DFT results

At the WC level, YPtIn in P-62m shows a formation enthalpy of -1.02 eV per atom.
At the GGA-PBE level, lanthanum tantalate in I-4m2 (remark: doubtful: it includes the strain energy of another functional's geometry) shows a formation enthalpy of -3.09 eV per atom.